1. Ge3C (C2/m), +1% biaxial strain in the (010) plane: PBE DOS within ~0.2 eV of EF 0.082 states/eV per atom, strain energy per atom 2.205 meV/atom, direction-averaged in-plane stress σip (positive for tension) 1.948 GPa
2. Pb2NbZrO6 (P4/mmm), -1.5% biaxial strain in the (001) plane: PBE strain perpendicular to the (001) plane 1.081 %
3. MgHg2Se3 (Immm): PET-OMAD-S (machine-learned potential) (remark: without LO-TO splitting) maximum zone-center phonon frequency (no LO-TO splitting) 192 cm⁻¹
4. Cu2ClBr (P3m1): HSE06 theoretical energy gap 2.3 eV
5. CuAu-I ordered InGaAs2 (P-4m2), +1.5% biaxial strain in the (001) plane: r2SCAN strain energy per atom 3.339 meV/atom, direction-averaged in-plane stress σip (positive for tension) 1.399 GPa
6. WTaIrPt (Pmm2): rSCAN DOS within ~0.2 eV of EF 0.650 states/eV per atom, mean Fermi speed 4.342 10⁵ m/s
7. SnPtTe4 (P-3m1): r2SCAN+rVV10 E_form -0.3 eV/atom
8. ZrTi2SnS8, nanosheet: PW91 E_vac − E_CBM 5.9 eV